Simulation summary

cleavage of the Si–N bond of the silicon nitride cluster model SiF₃-N(SiH₃)₂ by H₃PO₄ in aqueous solution, 4 additional explicit H₂O, etchant at 1 mol L⁻¹, associative reaction path by ωB97M-V/SMD//B3LYP-D4 (remark: this method missed its lab check) => free energy of the product complex with respect to the isolated reactants at 25 °C -11.7 kJ mol⁻¹
Ge(001)–GeO₂ interface, O atom (bonded to 2 Ge at 1.76 to 1.77 Å with an angle of 154°; 1.8 Å from the defect's centre; 0.5 Å into the Ge from the interface) at a Ge dangling bond (backed by two Ge and one O) (charge 0; spin moment 1 μB; 0.8 Å into the Ge from the interface) in a stack by HSE06 ΔSCF (remark: atoms' shifts narrowly missed their lab check; one small model of the interface; the mean of any spin-split line) => O 1s core-level shift (CLS) referenced to the same atom in the defect-free cell -0.07 eV
gaseous Pt(OH)(hfac), name: (hexafluoroacetylacetonato)(hydroxo)platinum by G0W0@ωB97X-D3(BJ)//ωB97X-D3(BJ) (remark: not checked against measurements) => negative of the energy of occupied level 19 relative to vacuum, counted from the highest, degenerate levels grouped 18.4 eV, negative of the energy of occupied level 20 relative to vacuum, counted from the highest, degenerate levels grouped 19.1 eV, negative of the energy of occupied level 21 relative to vacuum, counted from the highest, degenerate levels grouped 19.4 eV, negative of the energy of occupied level 22 relative to vacuum, counted from the highest, degenerate levels grouped 20.9 eV, negative of the energy of occupied level 23 relative to vacuum, counted from the highest, degenerate levels grouped 21.6 eV, negative of the energy of occupied level 24 relative to vacuum, counted from the highest, degenerate levels grouped 22.6 eV
gas-phase electron-impact dissociative ionization GeCl₃(O₂CH) + e⁻ → O₂CH⁺ (rearranged) + GeCl₃ + 2e⁻ by CCSD(T)//ωB97X-D3(BJ) (remark: not checked against measurements) => E_th (thermochemical, 0 K) 11.47 eV
InGaZnO4 (R3m) with Zr on 4% of the Zn sites (4.9×10²⁰ cm⁻³), crystal with Ga and Zn in separate layers, periodic array of neutral dopants, at the undoped r2SCAN lattice, no spin-orbit coupling by r²SCAN (remark: not checked against measurements) => mean energy of the Zr d level in the conduction band relative to the VBM 4.59 eV, lower edge of the resonant Zr d level in the CB with respect to the VBM 4.53 eV, upper edge of the zirconium d resonance in the conduction band with respect to the valence-band maximum 4.65 eV, fractional occupancy f of the Zr d resonance in the conduction band 0.0 %, percentage zirconium character of the resonant Zr d level in the conduction band 61 %
a-GaZnO (Ga:Zn = 1:1), Ga atom (bonded to 4 O; 2.38 Å from the defect) at interstitial H (charge +1; as a hydroxyl; nearest metals Ga at 2.4 Å, Zn at 2.6 Å, Zn at 2.6 Å, Ga at 2.6 Å and Zn at 2.7 Å) by LAK on r2SCAN geometries (remark: such values missed their lab check; a learned potential made the glass) => gallium-71 quadrupolar coupling C_Q -8.8 MHz
nitrogen dangling bond with two Si neighbours and one Ga neighbour plus an added F atom, near the interface of Si₃N₄ grown on the polar faces of GaN, 1.1 Å into amorphous Si₃N₄ from interface 1 (Ga face, (0001), of GaN) by HSE06 (remark: one site in one model; the glass itself may hold the carrier; a lower structure may be missing; the passivant doesn't stay bonded at the defect; the defect moves or rebonds away from this site; a nearby site is lower; a lower state of another sort isn't counted; this method missed its lab check) => energy of the 0/-1 transition level relative to the valence-band edge of GaN 0.65 eV
solid V(C11H21Si2)2 (C11H21Si2 has SMILES C[Si](C)(C)c1cc[c-]([Si](C)(C)C)c1), molecular crystal, sp. gr. C2/c, Z(primitive) = 2 by rev-vdW-DF2 (remark: this method missed its lab check on differences between like compounds) => ZPE correction to the sublimation energy -3.6 kJ mol⁻¹